{"formula": "short-circuited Pt(001)/BaTiO₃(001)/Pt(001) capacitor with a tetragonal P4mm film", "case": "9 cation planes thick, ending in TiO2, fcc Pt strained to fit the film, abrupt single-domain model, polarity named as it started, at the interface that the polarization points away from", "xc": "r²SCAN+rVV10", "remark": "not checked against measurements; the film lost most of its polarization as it relaxed", "density of atomic contacts across the interface between film-side O and electrode-side Pt [per nm²]": 12.7, "shortest O(film)–Pt(electrode) distance [Å]": 2.12, "mean contact distance between the film's oxygen and the electrode's platinum atoms [Å]": 2.12, "density of atomic contacts across the interface between film-side Ti and electrode-side Pt [per nm²]": 25.4, "shortest Ti(film)–Pt(electrode) distance [Å]": 2.87, "mean contact distance between the film's titanium and the electrode's platinum atoms [Å]": 2.87}